First-principles data

[r²SCAN + spin-orbit coupling] Hf2 Se6 Zr1 (space group No. 12) (remark: The undoped crystal's own electrons and holes change the coefficient by 10 μV/K or more up to 10¹⁸ per cm³ at 600 K and up to 10¹⁹ at 900 K, and the second set's often at heavier doping and lower temperature too. Those values hang on the gap, and on giving electrons and holes the same relaxation time. r2SCAN usually makes a gap too narrow. HSE06 gives these bands a gap of 0.77 eV): undoped σ/τ along the least conducting axis at 300 K = 9.1e-05 ×10¹⁸ per Ω m s, undoped σ/τ along the least conducting axis at 600 K = 0.031 ×10¹⁸ per Ω m s, undoped σ/τ along the least conducting axis at 900 K = 0.30 ×10¹⁸ per Ω m s
[DFT-r2SCAN] ZrTiSnO6 (space group P42nm): total (electronic + ionic) dielectric constant = 39.1
[r²SCAN+U] Ag1 Cr1 F6 (space group No. 2): mean on-site force constant Φii of Ag = 185 N/m, mean on-site force constant Φii of Cr = 547 N/m, mean on-site force constant Φii of F = 138 N/m
[DFT-r2SCAN] Ba1 Sn1 Sr1 (space group No. 62), 300 K: κL along a in a single 100 nm grain = 0.74 W/(m·K), κL ∥ b (within one 100 nm grain) = 0.88 W/(m·K), lattice thermal conductivity along the c axis within a single 100 nm grain = 0.88 W/(m·K)
[DFT-r2SCAN] Sr3Lu4O9 (space group R3): largest electro-optic tensor element rij = 2.54 pm/V, (n³r)_max = 18.9 pm/V, maximum n³r/ε with ε along the applied field = 0.99 pm/V
[DFT-r2SCAN] O7 S2 Sr1 (space group No. 2): specific heat at constant volume at 298 K = 0.612 kJ/(kg K)
[r²SCAN + spin-orbit coupling] Zn4Te3Se (space group P-43m), holes: maximum power factor divided by relaxation time at 900 K with a Seebeck coefficient magnitude of at least 100 μV/K = 35 ×10¹⁰ W/(m K² s)
[DFT-r2SCAN] In1 La1 O6 W1 (space group No. 163): Frohlich constant for electrons = 2.96, polaron binding energy for electrons = 188 meV, effective mass of the electron polaron = 1.6 mₑ, dimensionless Fröhlich hole–phonon coupling constant = 5.48, polaron binding energy for holes = 371 meV, mean longitudinal optical phonon energy = 62 meV
[DFT-r2SCAN] B2 Ba1 O6 Pt1 (space group No. 148), 600 K: 50% thermal conductivity accumulation frequency = 56 1/cm, 90% thermal conductivity accumulation frequency = 152 1/cm
[DFT-r2SCAN] ordered Ba₀.₂₅Sr₂.₇₅AlO₄F (space group No. 89), 300 K: frequency at 50% cumulative lattice thermal conductivity for 100 nm grains = 103 1/cm, frequency at 90% cumulative lattice thermal conductivity for 100 nm grains = 417 1/cm
[r²SCAN + spin-orbit coupling] B2 Ir2 Zn1 (space group No. 139), hole transport (remark: The undoped crystal's own electrons and holes change the coefficient by 10 μV/K or more up to 10²¹ per cm³ at 300 K, up to 10²¹ at 600 K and up to 10²¹ at 900 K, and the second set's often at heavier doping and lower temperature too. Those values hang on the overlap, and on giving electrons and holes the same relaxation time. r2SCAN can close a real gap. HSE06 gives these bands no gap): Seebeck coefficient (1e+18 cm⁻³ doping, 300 K) = 9 uV/K, Seebeck coefficient (1e+19 cm⁻³ doping, 300 K) = 9 uV/K, Seebeck coefficient (1e+20 cm⁻³ doping, 300 K) = 10 uV/K, Seebeck coefficient (1e+21 cm⁻³ doping, 300 K) = 14 uV/K
[DFT-r2SCAN] Al1 Cd1 La3 S7 (space group No. 173), 600 K: κL along a in a single 100 nm grain = 0.72 W/(m·K), κL ∥ b (within one 100 nm grain) = 0.72 W/(m·K), lattice thermal conductivity along the c axis within a single 100 nm grain = 0.96 W/(m·K)
[r²SCAN + spin-orbit coupling] Co2 In1 Nb2 Sb1 (space group No. 122) (remark: The undoped crystal's own electrons and holes change the coefficient by 10 μV/K or more up to 10¹⁹ per cm³ at 900 K, and the second set's often at heavier doping and lower temperature too. Those values hang on the gap, and on giving electrons and holes the same relaxation time. HSE06 gives these bands a gap of 0.89 eV): intrinsic a-axis conductivity normalised by the relaxation time τ at 600 K = 0.0052 ×10¹⁸ per Ω m s, intrinsic a-axis conductivity normalised by the relaxation time τ at 900 K = 0.12 ×10¹⁸ per Ω m s, undoped conductivity σ along lattice vector c divided by scattering time τ at 600 K = 0.0021 ×10¹⁸ per Ω m s, undoped conductivity σ along lattice vector c divided by scattering time τ at 900 K = 0.053 ×10¹⁸ per Ω m s
[DFT-r2SCAN] Al1 N1 (space group No. 160): electronic contribution to the dielectric constant = 4.25, lattice contribution to the permittivity ε_latt = 3.84, refractive index = 2.06, birefringence Δn = 0.018, R (below Eg) = 0.120, αel = 2.59 Å³ per formula unit; vs observed: Al1 N1 (P63mc): electronic permittivity = 4.6; Al1 N1 (wurtzite, P63mc): refractive index = 2.1 (at 555 nm, 300 K)
[DFT-r2SCAN] β-Li3TaO4 (space group C2/c): u_rms(Li) along a at 298 K = 0.121 Å, b-axis RMS displacement of Li at 298 K = 0.121 Å, rms thermal displacement of Li atoms parallel to c at 298 K = 0.118 Å, u_rms(Ta) along a at 298 K = 0.062 Å, b-axis RMS displacement of Ta at 298 K = 0.063 Å, rms thermal displacement of Ta atoms parallel to c at 298 K = 0.060 Å
[DFT-r2SCAN] La1 Ni1 P1 (space group No. 194): one-dimensional rms displacement of La atoms at 0 K = 0.035 Å, one-dimensional rms displacement of Ni atoms at 0 K = 0.045 Å, one-dimensional rms displacement of P atoms at 0 K = 0.049 Å
[r²SCAN + spin-orbit coupling] Ba1 Ca1 Sn1 (space group No. 62) (remark: The undoped crystal's own electrons and holes change the coefficient by 10 μV/K or more up to 10¹⁹ per cm³ at 600 K and up to 10²⁰ at 900 K, and the second set's often at heavier doping and lower temperature too. Those values, of which some even have their sign reversed, hang on the gap, and on giving electrons and holes the same relaxation time. r2SCAN usually makes a gap too narrow. HSE06 gives these bands a gap of 0.57 eV): undoped conductivity σ along lattice vector c divided by scattering time τ at 300 K = 0.00013 ×10¹⁸ per Ω m s, undoped conductivity σ along lattice vector c divided by scattering time τ at 600 K = 0.032 ×10¹⁸ per Ω m s, undoped conductivity σ along lattice vector c divided by scattering time τ at 900 K = 0.25 ×10¹⁸ per Ω m s
[r²SCAN + spin-orbit coupling] ordered Bi₂Te₂.₅S₀.₅ (space group No. 8), hole transport (remark: The undoped crystal's own electrons and holes change the coefficient by 10 μV/K or more up to 10¹⁹ per cm³ at 300 K, up to 10²⁰ at 600 K and up to 10²⁰ at 900 K, and the second set's often at heavier doping and lower temperature too. Those values, of which some even have their sign reversed, hang on the gap, and on giving electrons and holes the same relaxation time. r2SCAN usually makes a gap too narrow. HSE06 gives these bands a gap of 0.04 eV): Seebeck coefficient (1e+18 cm⁻³ doping, 600 K) = -1 uV/K, Seebeck coefficient (1e+19 cm⁻³ doping, 600 K) = 43 uV/K, Seebeck coefficient (1e+20 cm⁻³ doping, 600 K) = 171 uV/K, Seebeck coefficient (1e+21 cm⁻³ doping, 600 K) = 62 uV/K
[DFT-r2SCAN] Ti₃GaC₂ MAX phase, 300 K (remark: metallic, and in good metals electrons carry most of the heat; the lattice part leaves out scattering by electrons, so may be too high): Wiedemann–Franz electronic thermal conductivity at 300 K = 38 W/(m·K), κph = 17 W/(m·K), monoisotopic lattice thermal conductivity = 17 W/(m·K), lattice thermal conductivity κL for 100 nm grains = 10 W/(m·K), phononic thermal diffusivity = 6.6 mm²/s, volumetric heat capacity at constant volume = 2.51 MJ/(m³ K), heat-capacity-weighted anharmonic linewidth-to-frequency ratio in percent = 0.76
[r²SCAN+U] F6 Ni1 Sr1 Zn1 (space group No. 163): specific heat at constant volume at 298 K = 0.600 kJ/(kg K)
[HSE06 + spin-orbit coupling] Ba1 Bi2 O4 (space group No. 166), hole transport: peak relaxation-time-normalized power factor at 300 K = 12 ×10¹⁰ W/(m K² s), peak relaxation-time-normalized power factor at 600 K = 28 ×10¹⁰ W/(m K² s), peak relaxation-time-normalized power factor at 900 K = 45 ×10¹⁰ W/(m K² s)
[DFT-r2SCAN] Mg6 Mn1 S8 (space group No. 225): vibrational Helmholtz energy A_vib at 50 K = 43 meV per atom, vibrational Helmholtz energy A_vib at 100 K = 42 meV per atom, vibrational Helmholtz energy A_vib at 200 K = 30 meV per atom, vibrational Helmholtz energy A_vib at 298 K = 9 meV per atom, vibrational Helmholtz energy A_vib at 600 K = -96 meV per atom, vibrational Helmholtz energy A_vib at 1000 K = -295 meV per atom
[DFT-r2SCAN] Ge4 Ni4 Zr3 (space group No. 71): maximum phonon energy = 36 meV
[DFT-HSE06] BaYCuTe3 (space group Cmcm): electronic contribution to the dielectric constant = 7.60, refractive index = 2.76, birefringence Δn = 0.158, R (below Eg) = 0.219, αel = 30.4 Å³ per formula unit